Computed values

crystal	space group	case	functional	remark	result
PtRhIn4	Pmmn	2 + 2 superlattice	r²SCAN	-	average distance from Pt to its 8 nearest neighbors 2.779 Å
In2NiAg	P-6m2, no. 187	-	WC	-	ΔEf 0.1 eV per atom
Ga2Zn2O5	R3m, no. 160	-	PBEsol	-	me* 0.19 m_0
Sr6SeTeS4	C2, no. 5	-	PBEsol	doubtful	me* 0.39 m_0
Co4Pd	Immm	-	MACE-MPA-0 (machine-learned potential)	-	ΔEf 0.1 eV per atom
FeNb2	I4/mmm, no. 139	-	MS-B86bl	-	cell volume per atom 16 Å³ per atom
Al3RuNi	Cmme, no. 67	(2+2) SL	HSE03	-	computed bandgap energy 0.0 eV
Cu2MgSr	P4/mmm, no. 123	-	HSE06	-	computed bandgap energy 0.0 eV
Fe3MnZr2Hf2	P4/mmm, no. 123	(4+4) SL	r²SCAN	-	net magnetic moment μ 0.6 μ_B/atom
ZrWSe4	R3m	1 + 1 superlattice	r2SCAN+rVV10	-	electronic density of states near the Fermi level (within about 0.4 eV) 0.261 states/eV per atom; GH 24.48 GPa; VRH-averaged elastic modulus E 62.07 GPa; elastic constant C11 145.4 GPa; elastic constant C12 57.66 GPa; elastic constant C13 9.95 GPa
Sn2Ge2SPoTe2	Cmm2, no. 35	(2+2) SL	HSE06	doubtful: it includes the strain energy of another functional's geometry	ΔEf -0.1 eV per atom
Pt6Sr2BC	P4mm, no. 99	(2+2) SL	r²SCAN	-	ΔEf -0.5 eV per atom
Pb2AgMgLa4	P4/mmm, no. 123	(1+1) SL	HSE06	-	electronic density of states near the Fermi level (within about 0.4 eV) 0.638 states/eV per atom
CrInFBrCl	Pmmm, no. 47	(3+3) SL	PBEsol	-	electronic density of states near the Fermi level (within about 0.4 eV) 0.171 states/eV per atom; spin polarisation near the Fermi level 98.44 %; largest local spin magnetic moment μ_spin 3.429 Bohr magnetons
KNaNb2O6 (potassium sodium niobate)	Pmma, no. 51	(2+2) SL	GW (G₀W₀@HSE06)	doubtful: differences from other cells or methods may come from unequal k-meshes, smearings or other settings	computed bandgap energy 3.1 eV
MoVB3	Amm2, no. 38	(1+1) SL	HSE06	-	computed bandgap energy 0.0 eV